DFT results

palladium telluride (Pd3Te8) [#148] was studied in LDA (remark: doubtful: it includes the strain energy of another functional's geometry), where its formation energy per atom equals -0.26 eV atom⁻¹.
Within PBEsol+DMFT, rubidium chromium iodide (RbCrI3) [#12] is found to have a maximum long-time d-shell magnetic moment in the paramagnetic phase of 4.075 μ_B and a maximum instantaneous local moment of a d shell of 4.140 μ_B.